Y6IrSe3S2 [C2/m, No. 12] | r²SCAN | absorptive part of the interband relative permittivity at 0.5 eV 59 | absorptive part of the interband relative permittivity at 0.75 eV 33 | absorptive part of the interband relative permittivity at 1 eV 23 | absorptive part of the interband relative permittivity at 1.25 eV 13 | absorptive part of the interband relative permittivity at 1.5 eV 6.9 | absorptive part of the interband relative permittivity at 2 eV 5.0
ScCo2B2C [I4/mmm, No. 139] | r²SCAN | absorptive part of the interband relative permittivity at 0.5 eV 22 | absorptive part of the interband relative permittivity at 0.75 eV 42 | absorptive part of the interband relative permittivity at 1 eV 40 | absorptive part of the interband relative permittivity at 1.25 eV 37 | absorptive part of the interband relative permittivity at 1.5 eV 30 | absorptive part of the interband relative permittivity at 2 eV 27
Sn4AsTeSe2 [P2/m] | r2SCAN+rVV10 | absorptive part of the interband relative permittivity at 3 eV 18 | absorptive part of the interband relative permittivity at 5 eV 3.3
CoNi [P-6m2, No. 187] | r²SCAN | absorptive part of the interband relative permittivity at 3 eV 12 | absorptive part of the interband relative permittivity at 5 eV 4.2
Sr2AuIn8 [P4/mmm, No. 123] | r²SCAN | absorptive part of the interband relative permittivity at 0.5 eV 98 | absorptive part of the interband relative permittivity at 0.75 eV 92 | absorptive part of the interband relative permittivity at 1 eV 52 | absorptive part of the interband relative permittivity at 1.25 eV 44 | absorptive part of the interband relative permittivity at 1.5 eV 36 | absorptive part of the interband relative permittivity at 2 eV 17
TiRh2Cu [Pmmn, No. 59] | r²SCAN | absorptive part of the interband relative permittivity at 3 eV 34 | absorptive part of the interband relative permittivity at 5 eV 8.2
IrGa3 [Imm2, No. 44] | r²SCAN | absorptive part of the interband relative permittivity at 0.5 eV 15 | absorptive part of the interband relative permittivity at 0.75 eV 16 | absorptive part of the interband relative permittivity at 1 eV 20 | absorptive part of the interband relative permittivity at 1.25 eV 23 | absorptive part of the interband relative permittivity at 1.5 eV 26 | absorptive part of the interband relative permittivity at 2 eV 23
Ca2Pt4CuSb3 [P-4m2, No. 115] | r²SCAN | absorptive part of the interband relative permittivity at 0.5 eV 53 | absorptive part of the interband relative permittivity at 0.75 eV 28 | absorptive part of the interband relative permittivity at 1 eV 19 | absorptive part of the interband relative permittivity at 1.25 eV 18 | absorptive part of the interband relative permittivity at 1.5 eV 19 | absorptive part of the interband relative permittivity at 2 eV 12
Rh6Pt [C2/m, No. 12] | r²SCAN | absorptive part of the interband relative permittivity at 0.5 eV 109 | absorptive part of the interband relative permittivity at 0.75 eV 69 | absorptive part of the interband relative permittivity at 1 eV 59 | absorptive part of the interband relative permittivity at 1.25 eV 51 | absorptive part of the interband relative permittivity at 1.5 eV 44 | absorptive part of the interband relative permittivity at 2 eV 28
Ba2PdAgAl6 [R-3m, No. 166] | r²SCAN | absorptive part of the interband relative permittivity at 0.5 eV 26 | absorptive part of the interband relative permittivity at 0.75 eV 29 | absorptive part of the interband relative permittivity at 1 eV 35 | absorptive part of the interband relative permittivity at 1.25 eV 36 | absorptive part of the interband relative permittivity at 1.5 eV 26 | absorptive part of the interband relative permittivity at 2 eV 24
Sc2MgGa9 [P4/mmm] | r²SCAN | absorptive part of the interband relative permittivity at 3 eV 13 | absorptive part of the interband relative permittivity at 5 eV 6.3
YHf4Ru5 [P4/mmm, No. 123] | r²SCAN | absorptive part of the interband relative permittivity at 0.5 eV 24 | absorptive part of the interband relative permittivity at 0.75 eV 19 | absorptive part of the interband relative permittivity at 1 eV 20 | absorptive part of the interband relative permittivity at 1.25 eV 22 | absorptive part of the interband relative permittivity at 1.5 eV 25 | absorptive part of the interband relative permittivity at 2 eV 23
LaPd2Au4 [I4/mmm] | r²SCAN | absorptive part of the interband relative permittivity at 0.5 eV 17 | absorptive part of the interband relative permittivity at 0.75 eV 39 | absorptive part of the interband relative permittivity at 1 eV 46 | absorptive part of the interband relative permittivity at 1.25 eV 39 | absorptive part of the interband relative permittivity at 1.5 eV 26 | absorptive part of the interband relative permittivity at 2 eV 15
Ba2SrPd2 [P4/mbm, No. 127] | r²SCAN | absorptive part of the interband relative permittivity at 3 eV 8.1 | absorptive part of the interband relative permittivity at 5 eV 3.0
SrCaRu2Si2 [P4mm, No. 99] | r²SCAN | absorptive part of the interband relative permittivity at 0.5 eV 1.2 | absorptive part of the interband relative permittivity at 0.75 eV 24 | absorptive part of the interband relative permittivity at 1 eV 43 | absorptive part of the interband relative permittivity at 1.25 eV 24 | absorptive part of the interband relative permittivity at 1.5 eV 17 | absorptive part of the interband relative permittivity at 2 eV 11
Ti4FeN2 [Cmcm] | r²SCAN | absorptive part of the interband relative permittivity at 0.5 eV 41 | absorptive part of the interband relative permittivity at 0.75 eV 37 | absorptive part of the interband relative permittivity at 1 eV 30 | absorptive part of the interband relative permittivity at 1.25 eV 26 | absorptive part of the interband relative permittivity at 1.5 eV 25 | absorptive part of the interband relative permittivity at 2 eV 23